Simulation summary

Compound & Symmetry & Functional & Formation energy [eV per atom] & observed \\
\hline
BaPdAuIn & R3m & r2SCAN & -0.68 & - \\
C$_{18}$H$_{32}$CdN$_{6}$O$_{6}$S$_{2}$ & P$\bar{1}$ & r²SCAN+rVV10 & -0.32 & - \\
K$_{3}$AmSb$_{2}$O$_{6}$ & P$\bar{3}$m1 & r2SCAN & -2.02 & - \\
YF$_{3}$ & P6$_{3}$cm & r2SCAN & -4.46 & YF3 (Pnma): formation enthalpy -1718.8 kJ/mol (298 K) \\
CH$_{4}$N$_{4}$O$_{2}$ & Fdd2 & r²SCAN+rVV10 & -0.27 & - \\
Cs$_{2}$SrHgCl$_{6}$ & Fm$\bar{3}$m & r²SCAN+rVV10 & -2.08 & - \\
W2CoRh & P4/mmm & r2SCAN & 0.00 & - \\
Hf2CAs & R3m & r2SCAN & -1.04 & - \\
RaSi2O2N2 & Pbcn & r2SCAN & -2.24 & - \\
V$_{3}$Ir$_{2}$Pt & P4/mmm & r2SCAN & -0.58 & - \\
La$_{6}$Au$_{5}$Zn & Immm & r2SCAN & -0.75 & - \\
Ti$_{2}$MoRu & P4/mmm & r2SCAN & -0.44 & - \\
C9H10ClNO2 & P-1 & r²SCAN+rVV10 & -0.32 & - \\
C$_{9}$H$_{15}$N$_{9}$OZn & Cc & r²SCAN+rVV10 & -0.13 & - \\
ordered Zr$_{0.5}$Ti$_{0.5}$N & P4/mmm & r2SCAN & -1.86 & - \\
Ra$_{2}$CrNpO$_{6}$ & Fm$\bar{3}$m & r²SCAN+U & -3.08 & - \\